Computed values

* amorphous SiO<sub>2</sub> surface with an OH density of 4.1 nm⁻², reaction [C2H3O2]* + Mo(NMe2)4 → NMe2* + [C2H3O2]Mo(NMe2)3 (Mo(NMe2)4 = tetrakis(dimethylamido)molybdenum) at a full inhibitor layer of acetic acid (bound by AcOH + OH* → C2H3O2* + H2O; 3.4 per nm²), less one molecule per cell,, in-plane cell area 1.45 nm², pressure of the gas 10 Pa: transition-state theory on HSE06-D3(BJ)//r2SCAN+rVV10 (remark: not checked against measurements; from a constrained structure, not a true saddle; one patch of a glass that a learned potential made; the slab has a lower form; with estimated vibrations) log10(r<sub>net</sub> / s⁻¹) per site at 150 °C, competing reactions neglected -8.4, log10(r<sub>net</sub> / s⁻¹) per site at 250 °C, competing reactions neglected -7.7, log10(r<sub>net</sub> / s⁻¹) per site at 350 °C, competing reactions neglected -7.3
* non-crystalline Si<sub>3</sub>N<sub>4</sub> with 4.3 surface NH<sub>2</sub> and 4.3 surface NH per square nanometer, reaction Mo(CO)6 → Mo(CO)5* + CO at a full inhibitor layer of acetylacetone (enol) (bound by Hacac + NH2* → C5H7O2* + NH3; 3.4 per nm²), in-plane cell area 1.16 nm², pressure of the gas 10 Pa: transition-state theory on r2SCAN+rVV10 (remark: not checked against measurements; from a constrained structure, not a true saddle; its edge-sharing tetrahedra may be unusually reactive; one patch of a glass that a learned potential made; the final products' energy is unknown; the slab has a lower form; with estimated vibrations) log10(r<sub>net</sub> / s⁻¹) per site at 150 °C, competing reactions neglected -65.9, log10(r<sub>net</sub> / s⁻¹) per site at 250 °C, competing reactions neglected -53.4, log10(r<sub>net</sub> / s⁻¹) per site at 350 °C, competing reactions neglected -44.9